VCrMnGe (F-43m) was studied in GGA-PBEsol (remark: doubtful), where its lowest optical phonon frequency at Γ (imaginary shown as negative) equals 207.9 cm-1.
InNiBi (F-43m) was studied in GGA-PBEsol, where its lowest optical phonon frequency at Γ (imaginary shown as negative) equals 119.1 cm-1.
MgCd2SSe2 (No. 44) was studied in PET-MAD-S 1.6 (machine-learned potential), where its lowest optical phonon frequency at Γ (imaginary shown as negative) equals 45.79 cm-1.
Within GGA-PBEsol, VWCr2 (No. 225) is found to have a lowest optical phonon frequency at Γ (imaginary shown as negative) of 236.7 cm-1.